Crystal; Space group; Case; Theory; Remark; Result
polar orthorhombic (Pca21) ZrO2 with Ti on 12.5% of the cation sites; -; biaxially strained (0%) (001) film, single Zr28Ti4O64 SQS, coherent polarization reversal through the tetragonal structure; HSE06 on r2SCAN+rVV10 geometries; not checked against measurements; ferroelectric switching barrier 34.1 meV per formula unit
m-ZrO2; -; Cl on the O site neighboring Ta on the Zr site (Cl_O–Ta_Zr), defect charge 0, spin quantum number 1, O lattice site coordinated to 3 Zr, ⟨d⟩ = 2.09 Å, point symmetry approx. C1; PBEsol on HSE06 geometries; -; "integrated spin density summed over all Cl sites 0.06 electrons; integrated spin density summed over all O sites 0.54 electrons; integrated spin density summed over all Ta sites 0.97 electrons; integrated spin density summed over all Zr sites 0.43 electrons"
beta-Si3N4; -; P on the Si site neighboring P on the Si site (P_Si–P_Si), total spin moment of 0 μB in the +2 charge state and 1 μB in the +1 charge state; r²SCAN; "one charge is never the lowest (negative U); the pair isn't bound at some charges; this method missed its lab check"; "transition level ε(+2/+1) measured from the VBM 2.81 eV; transition level ε(+2/+1) measured down from the CBM 2.18 eV"
hydroxylated monoclinic HfO2(-111) surface (2.3 terminal OH/nm², 2.3 bridging OH/nm²); -; "surface Hf atom (bonded to 6 O, and to N of the adsorbate; 1.5 Å below the adsorbate-free surface's top heavy atom; one of 2 alike) beside intact adsorbed Sn(NMe2)4, surface coverage 0.76 nm⁻²"; HSE06 ΔSCF on r2SCAN+rVV10 geometries; "its lab check passed, but had no case like this; at best metastable, as a reacted form is lower; less sure for a transition metal in a compound"; Hf 4f7/2 chemical shift referenced to the substrate's own Hf 4f7/2 line -0.01 eV
reaction Ru(C2H5)Cp(CO)2* → Ru(C2H5)Cp(CO)* + CO* on Ru(10-15) precovered with 8.9 O per nm²; -; surface cell area 1.69 nm²; harmonic transition-state theory on RPBE//rev-vdW-DF2; "the layer rearranges into a higher form than its reference, and a lower one may exist; the layer has a lower arrangement that the search missed; the barrier may be too high, as the path starts above the reactants' lowest state; the search may have missed a lower arrangement of the layer; may be too fast, as any rise to the separated fragments isn't counted"; "log10 k_fwd (s⁻¹) at 200 °C 6.0; log10 k_fwd (s⁻¹) at 300 °C 7.1; log10 k_fwd (s⁻¹) at 400 °C 8.0"
tetragonal SrTiO3; -; Re on the Ti site (Re_Ti), charge +1, spin 1, about C1 symmetry, nucleus: O with 1 Ti at 1.97 Å, 1 Re at 1.98 Å and 2 Sr at 2.72 to 2.73 Å, 1.98 Å from the atom with the most spin; r2SCAN on HSE06 geometries; "some of the distortion may be the host's own; in a test radical the isotropic part was over 25% off the all-electron value"; "¹⁷O Fermi contact term -5.01 MHz; ¹⁷O anisotropic hfi parameter (A∥ − a)/2 3.36 MHz"
α-cristobalite SiO2(101) with a single-silanol surface concentration of 4.9 × 10¹⁴ cm⁻²; -; "reaction O-Zr(C5H5)(NMe2)2* + H2O2 → O-Zr(C5H5)(NMe2)(OOH)* + HNMe2 (co-reactant's ligand exchange; following O-H* + ZrCp(NMe2)3 → O-Zr(C5H5)(NMe2)2* + HNMe2; the grafted Zr is bonded to one O of the surface), 1.63 nm² supercell"; r2SCAN+rVV10; -; "calculated E_gap (thin slab, incl. surface states, before reaction) 4.05 eV; calculated transition-state bandgap of the thin slab with surface states included 3.23 eV"
amorphous In-Ga-Zn-O (In:Ga:Zn = 5:1:6); -; "Ga atom (bonded to 4 O; 3.86 Å from the defect) at interstitial H (charge +1; as a hydroxyl; nearest metals Zn at 2.4 Å, Ga at 2.5 Å, In at 2.7 Å, In at 2.7 Å and In at 3.0 Å)"; LAK on r2SCAN geometries; "such values missed their lab check; a learned potential made the glass; includes a lasting rearrangement of the glass"; ⁷¹Ga quadrupolar coupling constant C_Q 19.9 MHz
clean cubic TaN(100) in a distorted geometry; -; "surface Ta atom (bonded to 5 N, and to O of the adsorbate; 0.6 Å below the adsorbate-free surface's top heavy atom) beside intact adsorbed SiMe3(OMe), surface coverage 0.65 nm⁻²"; PBEsol ΔSCF on r2SCAN+rVV10 geometries; "its lab check passed, but had no case like this; the thin slab distorts; the surface is metastable, as it has a lower form; the slab is probably too thin, so it may be 0.4 eV off; its calibration, in a metal, may not carry over; at best metastable, as a reacted form is lower"; EB(Ta 4f7/2) (EF = 0, calibrated to one experimental line) 23.89 eV
ordered Hf0.5Zr0.5O2; No. 7; Ga on the Hf site neighboring Ti on the Hf site (Ga_Hf–Ti_Hf), polar orthorhombic phase, Hf and Zr in alternate (001) planes, charge -1, atom: Ga with 6 O at 1.91 to 2.35 Å, part of the defect; PBEsol ΔSCF on r2SCAN geometries; such values missed their lab check, which had only other elements; Ga 2p BE shift referenced to the gallium-on-hafnium defect with charge -1 0.11 eV
amorphous In-Ga-Zn-O (In:Ga:Zn = 1:3:2); -; "Ga atom (bonded to 4 O; 3.33 Å from the defect) at an O vacancy holding one H (charge -1; as H on metal; the missing O was bonded to 2 Ga and 1 Zn; nearest metals Ga at 1.5 Å, Ga at 1.7 Å, Zn at 2.3 Å, Ga at 3.2 Å and Ga at 3.3 Å)"; r²SCAN; "such values missed their lab check; a learned potential made the glass; metals trap two of the electrons, and in HSE06 such forms are almost never as stable as charge +1"; "⁷¹Ga quadrupolar coupling constant C_Q -7.5 MHz; EFG asymmetry parameter η 0.68"
gaseous SnF(hmds); -; name: (bis(trimethylsilyl)amido)fluorotin; binary-encounter-Bethe (BEB) theory on G0W0 levels//ωB97X-D3(BJ); not checked against measurements; energy of the electron-impact ionisation cross-section maximum 70 eV
H-terminated Ge(100)-(2×1) with one H per dimer atom; -; reaction Ge-H* + SiH3(NiPr2) → Ge-NiPr2* + SiH4 (ligand's swap with surface hydrogen), 1.28 nm² surface cell; r2SCAN+rVV10; -; "R(Ge-N) in the transition-state geometry, new bond 2.09 Å; R(Si-H) in the transition-state geometry, new bond 1.63 Å; transition-state interatomic distance of the Ge–H bond broken in the reaction 2.23 Å; transition-state interatomic distance of the Si–N bond broken in the reaction 1.96 Å; lower bound on the imaginary mode frequency at the first-order saddle point 146 1/cm"
m-Hf0.5Zr0.5O2 (001) slab in vacuum (P21/c, 6 cation layers); -; Hf and Zr in alternate planes, 2×1 cell, bare, doped with 1 Ge for Hf per 53 Å² cell, dopants in the second cation layer at the face with the lower vacuum level before doping; r2SCAN on r2SCAN+rVV10 geometries; the same calculation in r2SCAN+rVV10 missed its lab check; segregation energy per Ge atom from the film center, negative if favored -0.093 eV per Ge
an O vacancy near the interface of amorphous La2O3 on amorphous SiO2; -; 2.9 Å into the amorphous La2O3 from interface 2, at a site bonded to 4 La; r²SCAN; "one site in one model; shallow levels aren't counted; includes a wider rearrangement of the stack; the carrier is trapped on other atoms nearby; a lower structure may be missing"; "q(EF = E_VBM), a-La2O3 2 e; thermodynamically stable charge state for EF at the a-La2O3 CBM 0.00 e"
dissociation of adsorbed MoI4 into adsorbed MoI3 and I on Al-precovered Mo(110) (14.3 Al atoms per nm²); -; surface cell area 1.12 nm²; RPBE//rev-vdW-DF2; -; "reaction barrier measured from the adsorbed reactant 0.25 eV; saddle-point energy with respect to the gaseous reactant -2.39 eV"
β-Ga2O3; No. 12; Mg on the Ga site neighboring Si on the Ga site (Mg_Ga–Si_Ga), most stable configuration of each charge state; r²SCAN; not checked against measurements; "lowest eigenvalue of the elastic dipole tensor in charge state 0 (positive for lattice expansion) -4.2 eV; second-largest principal component of the elastic dipole tensor for charge state 0 (positive if the defect expands the lattice) -2.3 eV; largest principal value of the elastic dipole tensor in charge state 0 (positive for lattice expansion) -0.7 eV"
dissociation step *CCHCHCC → *CHCHCC + *C on the (110) facet of RuAl terminated by both Al and Ru; -; -; rev-vdW-DF2; this method missed its lab check; reaction barrier measured from the adsorbed reactant 1.41 eV
Ta at the Σ5 (001) twist grain boundary in fcc Ir; -; substituting for Ir, 2.71 solute atoms per nm²; PBEsol + Landauer transport; "the same calculation in r2SCAN missed its lab check on pure metals' clean boundaries; may not be converged"; "segregation-induced change in GB specific resistance 0.148 fΩ m²; resistance-area product 0.749 fΩ m²; average reflection probability R 60.4 %; G/A (Landauer) 0.8071 ×10¹⁵ S/m²"
wurtzite AlN; P63mc; Sr on Al's site, net spin 2 μB at charge +1 and 1 μB at charge 0; DD-r2SCAN; such values missed their lab check; "vertical transition energy for radiative electron capture, initial charge state +1 4.51 eV; vertical photoionisation energy for electron release from charge state 0 6.21 eV; vertical photoluminescence energy for hole capture at charge 0 0.44 eV; vertical optical ionization energy, hole to the valence band, initial charge state +1 2.14 eV"
W; Pm-3n; Cd migration by the vacancy mechanism, on W's site, paired with a vacancy of W; r²SCAN; -; "net Bader charge of the Cd atom in the transition state -0.17 e; Cd magnetic moment at the saddle point 0 μ_B; saddle-point relaxation volume -2.2 Å³; nearest cadmium-tungsten distance at the transition state 2.62 Å"
Al; Fm-3m; H-N pair (interstitial H and interstitial N), 108-site supercell, 2.30 Å apart, sharing 2 host neighbours, H beside 4 Al, N beside 4 Al; RPBE on rescaled r2SCAN geometries; not checked against measurements; pair binding energy (positive when binding is favorable) 0.138 eV
gas-phase ligand exchange Rh(Me-amd)(CO)2 + AlCl3 → RhCl(CO)2 + Al(Me-amd)Cl2; -; Me-amd: N,N'-dimethylacetamidinate; transition-state theory with Eckart tunneling on ωB97M-V//ωB97X-D3(BJ); "not checked against measurements; in ωB97M-V at 300 °C it's limited by collisions, so only an upper bound; overstated, as the saddle lies below the reactants; the pair may be trapped as a complex"; "log10 rate constant (cm3 molecule-1 s-1, 100 °C, high-P limit) -9.6; log10 rate constant (cm3 molecule-1 s-1, 200 °C, high-P limit) -9.6; log10 rate constant (cm3 molecule-1 s-1, 300 °C, high-P limit) -9.5; log10 rate constant (cm3 molecule-1 s-1, 400 °C, high-P limit) -9.5"
reaction W((CH3)3CN)2(N(CH3)2)2(g) + 5/2 SiH3Cl(g) → WSi2(s) + 2 CH3C(CH2)CH3(g) + 2 CH3NCH2(g) + 1/2 SiCl2(g) + 2 H2(g) + 3/2 HCl(g) + 2 NH3(g); -; -; optB88-vdW//rev-vdW-DF2; this method missed its lab check, putting depositions too far uphill; "electronic reaction energy ΔEr 3.86 eV; Gibbs free energy change at 200 °C for gaseous reactants and products each at 1 bar -0.84 eV; Gibbs free energy change at 300 °C for gaseous reactants and products each at 1 bar -1.75 eV; Gibbs free energy change at 400 °C for gaseous reactants and products each at 1 bar -2.67 eV"